Computed values

When the a-SiO2/a-HfO2 interface with Zr–Ba oxide interlayer (cation ratio 75:25) is calculated with r2SCAN (remark: a learned potential made the glass), the ΔVth is -0.476 V, the increase in stack thickness is 2.76 Å and the ΔE per cation vs. crystalline oxide is -0.179 eV.